DFT results

HSE06 hybrid DFT run on wurtzstannite CZTS, Ge on the Sn site, 1 in 4 finished: unit cell dimension a = 7.609 angstrom, unit cell dimension b = 6.643 angstrom, c lattice constant = 6.303 angstrom, doped-site bond distance d_avg, averaged over the 4 nearest neighbours = 2.252 angstrom, lattice volume change on a per-atom basis = -1.581 %
r2SCAN meta-GGA run on Sc₃Pd₁₂Sb [P4/mmm], neutral antisite Sb on the Pd sublattice (site 2 of 5), 32-atom cell finished: density of states within about 0.4 eV of the Fermi energy = 0.465 states/eV per atom
PET-OMAD-S (machine-learned potential) run on Au₄Ag₅InSn₂ [P3m1], Ga on the Sn site (site 1 of 2), 1 in 8 finished: substitutional energy = -0.4 eV
rVV10 run on GeSSe [Pmm2], sheet, 2 layers (remark: doubtful) finished: work function Φ = 4.6 eV
EAM (force field) run on Ti₃CoPd₂ [P4/mmm], (101) surface plane, 10.8 Å film finished: surface energy σ = 1.8 J/m2
HSE06+D3 run on orthorhombic silicon diarsenide, 2D sheet, 1 layer finished: calculated minimum direct band gap = 2.105 eV
PET-OMAD-S (machine-learned potential) run on La₃Pd₂CuIn₃ [P6̄2m] finished: B0 = 79 GPa
DFT (PBEsol) run on Y₂CuAl₃ [Cm], (010) surface plane, 4.4 Å film finished: surface energy σ = 1.5 J/m2